{"compound": "α-cristobalite SiO2(101) with 4.9 single silanols per nm²", "system": "band of the Si-O stretch of OH bonded to Si (mixed with the motion of the slab's own bonds; bend of OH bonded to Si; the higher in wavenumber of 2 such; 2 modes per cell) at the reacting site before the step O-MoCl4* + SiH4 → O-MoHCl3* + SiH3Cl (earlier: MoCl5 binds at O-H and loses Cl as HCl), 1.6 nm² cell", "method": "r²SCAN+rVV10", "mean length of the stretching bonds [Å]": 1.623, "Cartesian force constant between the bond's two atoms (along the bond) [eV/Å²]": 27.1, "share of the named motion in the band [%]": 53}
{"compound": "otherwise H-covered Si(111)", "system": "band of the antisymmetric Si-H stretch of SiH3 bonded to Si (4 modes per cell) at the reacting site after the step Si2H6(g) → SiH3* + SiH3* (at two neighbouring top atoms (bare Si and bare Si)), 1.2 nm² cell", "method": "GGA-PBEsol", "remark": "the product may have lower forms", "mean length of the stretching bonds [Å]": 1.500}